Calculated properties

formula & space group & method & theoretical energy band gap [eV] \\
\hline
Li$_4$MnNiGe$_2$S$_8$ & No. 38 & PBEsol+DMFT & 0.00 \\